Calculated properties

Sr2P6O17 in P2_1; r2SCAN + SOC; valence spin splitting: 0.00 meV; conduction spin splitting: 0.00 meV
Zr2NpNa3N6 in C2/m; r2SCAN + SOC; valence spin splitting: 0.00 meV; valence spin splitting coefficient α: 0.00 eV Å; conduction spin splitting: 0.00 meV; conduction spin splitting coefficient α: 0.00 eV Å
C6H7NO5 in P-1; r2SCAN + SOC; valence spin splitting: 0.00 meV; valence spin splitting coefficient α: 0.00 eV Å; conduction spin splitting: 0.00 meV; conduction spin splitting coefficient α: 0.00 eV Å
Hf2Rb5F13 in C2/m; r2SCAN + SOC; valence spin splitting: 0.00 meV; valence spin splitting coefficient α: 0.00 eV Å; conduction spin splitting: 0.00 meV; conduction spin splitting coefficient α: 0.00 eV Å
C2S7Cl6 in P-1; r2SCAN + SOC; valence spin splitting: 0.00 meV; valence spin splitting coefficient α: 0.00 eV Å; conduction spin splitting: 0.00 meV; conduction spin splitting coefficient α: 0.00 eV Å
HfGa2Cl4F2 in C2/m; r2SCAN + SOC; valence spin splitting: 0.00 meV; valence spin splitting coefficient α: 0.00 eV Å; conduction spin splitting: 0.00 meV; conduction spin splitting coefficient α: 0.00 eV Å
ordered Rb0.5K0.5SnBr3 in R3; r2SCAN + SOC; valence spin splitting: 29 meV; valence spin splitting coefficient α: 0.46 eV Å; conduction spin splitting: 160 meV; conduction spin splitting coefficient α: 1.1 eV Å
Ta2MgO6 in P321; r2SCAN + SOC; valence spin splitting: 3 meV; conduction spin splitting: 4 meV
C12H11CuIN3O in P-1; r2SCAN + SOC; valence spin splitting: 0.00 meV; valence spin splitting coefficient α: 0.00 eV Å; conduction spin splitting: 0.00 meV; conduction spin splitting coefficient α: 0.00 eV Å
SnSc2Ag2S6 in C2/m; r2SCAN + SOC; valence spin splitting: 0.00 meV; valence spin splitting coefficient α: 0.00 eV Å; conduction spin splitting: 0.00 meV; conduction spin splitting coefficient α: 0.00 eV Å
AlRb3S3 in C2/m; r2SCAN + SOC; valence spin splitting: 0.00 meV; valence spin splitting coefficient α: 0.00 eV Å; conduction spin splitting: 0.00 meV; conduction spin splitting coefficient α: 0.00 eV Å
MgBa4Si2N6 in Fddd; r2SCAN + SOC; valence spin splitting: 0.00 meV; valence spin splitting coefficient α: 0.00 eV Å; conduction spin splitting: 0.00 meV; conduction spin splitting coefficient α: 0.00 eV Å
SrAl2C2 in P-3m1; r2SCAN + SOC; valence spin splitting: 0.00 meV; valence spin splitting coefficient α: 0.00 eV Å; conduction spin splitting: 0.00 meV; conduction spin splitting coefficient α: 0.00 eV Å
BaSn3S6 in P21/m; r2SCAN + SOC; valence spin splitting: 0.00 meV; valence spin splitting coefficient α: 0.00 eV Å; conduction spin splitting: 0.00 meV; conduction spin splitting coefficient α: 0.00 eV Å
PtCs2I4Br2 in I4/mmm; r2SCAN + SOC; valence spin splitting: 0.00 meV; valence spin splitting coefficient α: 0.00 eV Å; conduction spin splitting: 0.00 meV; conduction spin splitting coefficient α: 0.00 eV Å
Ag2CdSiTe3Se in Cm; r2SCAN + SOC; valence spin splitting: 40 meV; valence spin splitting coefficient α: 0.76 eV Å; conduction spin splitting: 8 meV; conduction spin splitting coefficient α: 0.57 eV Å
LiH2PO2 in C2/m; r2SCAN + SOC; valence spin splitting: 0.00 meV; valence spin splitting coefficient α: 0.00 eV Å; conduction spin splitting: 0.00 meV; conduction spin splitting coefficient α: 0.00 eV Å
MgKH2F in P4/mmm; r2SCAN + SOC; valence spin splitting: 0.00 meV; valence spin splitting coefficient α: 0.00 eV Å; conduction spin splitting: 0.00 meV; conduction spin splitting coefficient α: 0.00 eV Å
AgTl2ICl4 in P2/m; r2SCAN + SOC; valence spin splitting: 0.00 meV; valence spin splitting coefficient α: 0.00 eV Å; conduction spin splitting: 0.00 meV; conduction spin splitting coefficient α: 0.00 eV Å
Cs2C3HO3N3·2H2O in Imm2; r2SCAN + SOC; valence spin splitting: 0.00 meV; conduction spin splitting: 0.00 meV
GaLaCs2Cl6 in Fm-3m; r2SCAN + SOC; valence spin splitting: 0.00 meV; valence spin splitting coefficient α: 0.00 eV Å; conduction spin splitting: 0.00 meV; conduction spin splitting coefficient α: 0.00 eV Å
SnGe2O6 in C2/c; r2SCAN + SOC; valence spin splitting: 0.00 meV; valence spin splitting coefficient α: 0.00 eV Å; conduction spin splitting: 0.00 meV; conduction spin splitting coefficient α: 0.00 eV Å
CrY6O12 in R-3; r2SCAN + SOC; valence spin splitting: 0.00 meV; valence spin splitting coefficient α: 0.00 eV Å; conduction spin splitting: 0.00 meV; conduction spin splitting coefficient α: 0.00 eV Å
Cs2CdBr4 in P21/c; r2SCAN + SOC; valence spin splitting: 0.00 meV; valence spin splitting coefficient α: 0.00 eV Å; conduction spin splitting: 0.00 meV; conduction spin splitting coefficient α: 0.00 eV Å
Ca4SiP4 in P42/nmc; r2SCAN + SOC; valence spin splitting: 0.00 meV; valence spin splitting coefficient α: 0.00 eV Å; conduction spin splitting: 0.00 meV; conduction spin splitting coefficient α: 0.00 eV Å
C14H21NO3Si in P-1; r2SCAN + SOC; valence spin splitting: 0.00 meV; valence spin splitting coefficient α: 0.00 eV Å; conduction spin splitting: 0.00 meV; conduction spin splitting coefficient α: 0.00 eV Å
scheelite-type HfGeO4; r2SCAN + SOC; valence spin splitting: 0.00 meV; valence spin splitting coefficient α: 0.00 eV Å; conduction spin splitting: 0.00 meV; conduction spin splitting coefficient α: 0.00 eV Å
GaYRb2Cl6 in R-3; r2SCAN + SOC; valence spin splitting: 0.00 meV; valence spin splitting coefficient α: 0.00 eV Å; conduction spin splitting: 0.00 meV; conduction spin splitting coefficient α: 0.00 eV Å
Na2CaHgSb2 in Pmc21; r2SCAN + SOC; valence spin splitting: 44 meV; valence spin splitting coefficient α: 1.6 eV Å; conduction spin splitting: 20 meV; conduction spin splitting coefficient α: 0.93 eV Å
YInI6 in C2; r2SCAN + SOC; valence spin splitting: 0.00 meV; valence spin splitting coefficient α: 0.14 eV Å; conduction spin splitting: 58 meV
NaY2AgS4 in Imma; r2SCAN + SOC; valence spin splitting: 0.00 meV; valence spin splitting coefficient α: 0.00 eV Å; conduction spin splitting: 0.00 meV; conduction spin splitting coefficient α: 0.00 eV Å
Rb2Se3O7 in P-1; r2SCAN + SOC; valence spin splitting: 0.00 meV; valence spin splitting coefficient α: 0.00 eV Å; conduction spin splitting: 0.00 meV; conduction spin splitting coefficient α: 0.00 eV Å